First-principles data

At the DFT-r2SCAN level, SmScP2 in R-3m, no. 166 shows a density of 4.94 g/cm³, an energy above competing phases of 34 meV/atom and a states at Fermi level of 0.10 per eV per atom.
At the DFT-PBE level, Co2MnSn in Fm-3m, no. 225 shows a density of 9.02 g/cm³, a cohesive energy of 4.36 eV/atom and a states at Fermi level of 0.34 per eV per atom.
According to DFT-PBEsol, ThRhGe in Pnma, no. 62 has a density of 11.46 g/cm³ and a states at Fermi level of 0.59 per eV per atom.
At the DFT-PBE level, double perovskite Ba2TmTaO6 shows a density of 7.92 g/cm³ and an energy above competing phases of -62 meV/atom.
According to DFT-r2SCAN, LiVO3 in C2/c has a density of 3.49 g/cm³, an energy above competing phases of 63 meV/atom and a cohesive energy of 5.42 eV/atom. When it is measured, the density is 3.0005 g/cm³ (monoclinic).
According to DFT-r2SCAN, NaEuCu2F8 in I422, no. 97 has a density of 5.00 g/cm³, an energy above competing phases of -10 meV/atom and a cohesive energy of 4.27 eV/atom.
According to r2SCAN+U+rVV10, RbFeI4 in P-1, no. 2 has a density of 4.24 g/cm³.
At the DFT-PBE level, CsV2Se4 in P-1 shows a density of 4.77 g/cm³ and a cohesive energy of 4.02 eV/atom.